formula & symmetry & system & method & remark & result \\
\hline
CaMg$_{2}$Bi$_{2}$ & P$\bar{3}$m1 & (0001) in-plane biaxial strain of +0.5% & PET-OMAD-S (machine-learned potential) & - & lowest q = 0 optical phonon frequency ν$_{opt}$ (minus sign if imaginary) 57.28 1/cm \\
CdRuPAs & R3m & - & PET-OMAD-S (machine-learned potential) & - & lowest q = 0 optical phonon frequency ν$_{opt}$ (minus sign if imaginary) 37.88 1/cm \\
CdHg4Te5 & Imm2 & - & DFT (PBEsol) & - & lowest q = 0 optical phonon frequency ν$_{opt}$ (minus sign if imaginary) 20.11 1/cm \\
Ti4NbN5 & R-3m & - & GFN1-xTB (tight binding) & - & lowest q = 0 optical phonon frequency ν$_{opt}$ (minus sign if imaginary) 67.91 1/cm \\
CuAlI$_{4}$ & - & 2D slab, isotropic in-plane strain of +0.5% & PBE+D3(BJ) & - & lowest q = 0 optical phonon frequency ν$_{opt}$ (minus sign if imaginary) -75.25 1/cm \\
FePtPd$_{3}$Ni$_{3}$ & P$\bar{4}$m2 & - & EAM (force field) & - & lowest q = 0 optical phonon frequency ν$_{opt}$ (minus sign if imaginary) 96.40 1/cm \\
B2 CoAl & Pm-3m & +1% biaxial strain in the (110) plane & AM05 & - & lowest q = 0 optical phonon frequency ν$_{opt}$ (minus sign if imaginary) 326.3 1/cm \\
NiSi$_{2}$ & Fm$\bar{3}$m & (001) in-plane biaxial strain of +0.75% & MACE-MPA-0 (machine-learned potential) & - & lowest q = 0 optical phonon frequency ν$_{opt}$ (minus sign if imaginary) 257.1 1/cm \\
SiGe & Pmma & +2.4% biaxial strain parallel to (100), zero out-of-plane strain & Tersoff (force field) & - & lowest q = 0 optical phonon frequency ν$_{opt}$ (minus sign if imaginary) 178.9 1/cm \\
Tl & P63/mmc & -1% biaxial strain in the (0001) plane & DFT (PBEsol) & doubtful: the k-mesh, or the interpolation on it, may be too coarse & lowest q = 0 optical phonon frequency ν$_{opt}$ (minus sign if imaginary) 30.83 1/cm \\
TaSn & P6$_{3}$/mmc & - & PET-OMAD-S (machine-learned potential) & - & lowest q = 0 optical phonon frequency ν$_{opt}$ (minus sign if imaginary) -74.06 1/cm \\
cubic perovskite PbSnO$_{3}$ & - & - & DFT (PBEsol) & - & lowest q = 0 optical phonon frequency ν$_{opt}$ (minus sign if imaginary) -114.9 1/cm \\
FeB$_{2}$ & Pnma & +2% biaxial strain parallel to (010), zero out-of-plane strain & DFT (PBEsol) & - & lowest q = 0 optical phonon frequency ν$_{opt}$ (minus sign if imaginary) 237.7 1/cm \\
CsAu3O2 & P-3m1 & - & DFT (PBE) & - & lowest q = 0 optical phonon frequency ν$_{opt}$ (minus sign if imaginary) 18.49 1/cm \\
Al$_{2}$NP & P3m1 & (10$\bar{1}$0) in-plane biaxial strain of -0.75% & MACE-MPA-0 (machine-learned potential) & - & lowest q = 0 optical phonon frequency ν$_{opt}$ (minus sign if imaginary) 161.4 1/cm \\
2H-MoTe$_{2}$ & P6$_{3}$/mmc & +2% biaxial strain parallel to (0001), zero out-of-plane strain & DFT-LDA & - & lowest q = 0 optical phonon frequency ν$_{opt}$ (minus sign if imaginary) 23.44 1/cm \\
CdZn3Se2Te2 & P-4m2 & - & Stillinger-Weber (force field) & - & lowest q = 0 optical phonon frequency ν$_{opt}$ (minus sign if imaginary) 56.83 1/cm \\
fluorite MgF$_{2}$ & - & -2% axial strain in the [110] direction & rSCAN & - & lowest q = 0 optical phonon frequency ν$_{opt}$ (minus sign if imaginary) 235.4 1/cm \\
rock salt CaS & - & +1% axial strain in the [001] direction & DFT (PBE) & - & lowest q = 0 optical phonon frequency ν$_{opt}$ (minus sign if imaginary) 198.6 1/cm; one-third of the trace of the high-frequency dielectric tensor 4.977; orientationally averaged refractive index in the long-wavelength limit 2.231; refractive index difference n$_{e}$ − n$_{o}$ -0.007 \\
Zr$_{2}$SiGe & Pmmm & lattice fixed to that of Ti$_{2}$SiGe & PET-MAD-S 1.6 (machine-learned potential) & - & lowest q = 0 optical phonon frequency ν$_{opt}$ (minus sign if imaginary) 110.2 1/cm \\
LiBeAs & P4/nmm & -2% axial strain in the [100] direction & DFT-LDA & - & lowest q = 0 optical phonon frequency ν$_{opt}$ (minus sign if imaginary) 115.1 1/cm \\
HfSiO4 & I41/a & on the lattice of HfGeO4 & SevenNet-0+D3(BJ) (machine-learned potential) & - & lowest q = 0 optical phonon frequency ν$_{opt}$ (minus sign if imaginary) 121.3 1/cm \\
HfNiSi & F-43m & - & DFT (PBEsol) & - & lowest q = 0 optical phonon frequency ν$_{opt}$ (minus sign if imaginary) 247.4 1/cm \\
Al3InAs4 & P-43m & -1% uniaxial strain along [110] & DFT (PBE) & - & lowest q = 0 optical phonon frequency ν$_{opt}$ (minus sign if imaginary) 67.67 1/cm \\